First-principles data

- Ti3NbP5 (space group C2/c, no. 15): r2SCAN+rVV10 E_form -0.98 eV atom⁻¹
- InSn2I5 (space group I4/mcm, no. 140): HSEsol E_form -0.50 eV atom⁻¹
- SiTeO5 (space group C2/c): r2SCAN+rVV10 E_form -1.85 eV atom⁻¹
- SrSc2TiS6 (space group P21/c, no. 14): r2SCAN meta-GGA E_form -2.04 eV atom⁻¹
- Mn2Co5Sn (space group P4/mmm, no. 123): r2SCAN meta-GGA E_form -0.11 eV atom⁻¹
- SrMo2O7 (space group P1, no. 1): r2SCAN meta-GGA E_form -2.47 eV atom⁻¹
- CuPdTe3 (space group R-3m, no. 166), NSP calculation: r2SCAN+rVV10 E_form -0.22 eV atom⁻¹
- CSb3 (space group C2/m): r2SCAN+rVV10 E_form 0.47 eV atom⁻¹
- NiGa2Sb3 (space group R3m, no. 160): r2SCAN+rVV10 E_form 0.02 eV atom⁻¹
- Mn2InWO6 (space group P1, no. 1): r2SCAN+U E_form -2.02 eV atom⁻¹
- Cu2SeO6 (space group P-1): r2SCAN+rVV10 E_form -0.62 eV atom⁻¹
- MnAuNbS4 (space group P3m1, no. 156): r2SCAN+rVV10 E_form -0.88 eV atom⁻¹
- RbTiCdAs2 (space group P4222, no. 93): r2SCAN meta-GGA E_form -0.69 eV atom⁻¹
- Zr5GaBi (space group Pnma, no. 62): r2SCAN meta-GGA E_form -0.35 eV atom⁻¹
- VNi3P3 (space group Pbam, no. 55): r2SCAN+rVV10 E_form -0.66 eV atom⁻¹
- V2MoSe6 (space group P63/mmc, no. 194): r2SCAN+rVV10 E_form -0.82 eV atom⁻¹